Simulation summary

crystal, space group, case, method, remark, electron affinity [eV]
BiSbS₃, "C2/m, No. 12", "nanosheet, 1 layer", HSE06+D3, -, 4.57
(100) RbSrSb surface, "P4/nmm, No. 129", 11.2 Å film, DFT-r2SCAN, -, 1.88
(010) YTaN₂O surface, "Pmc2₁, No. 26", 18.4 Å film, DFT-PBEsol, -, 2.98
(100) Ba₃GeO surface, "Pnma, No. 62", 3.8 Å film, DFT-HSE06, -, 1.98
MoTlOCl₄, "C2, No. 5", "nanosheet, 1 layer", rVV10, -, 5.69
(010) Ge₂Si₅C surface, "Cm, No. 8", 5.5 Å film, HSEsol, "doubtful: the cells may differ in a second way, such as a distortion that only some of them made, so their differences needn't come from the stated change", 4.70
(112̄0) GaBP₂ surface, "P3m1, No. 156", 3.5 Å film, DFT (LDA), -, 4.36
(112̄0) SrAuAs surface, "P6̄m2, No. 187", 8.9 Å film, DFT-r2SCAN, -, 3.32
GaSe, -, "Te substituting for Se (site 1 of 3) in a sheet, 1 in 18", DFT-r2SCAN, -, 3.47
EuAgSeF, P4/nmm, "(101) surface, 11.1 Å film", DFT-HSE06, doubtful, 3.68
Te2As2Se, R-3m, "sheet, 1 layer", HSE06+D3, -, 3.92
(110) ThIrBi surface, "F4̄3m, No. 216", 9.6 Å film, DFT-PBEsol, -, 3.47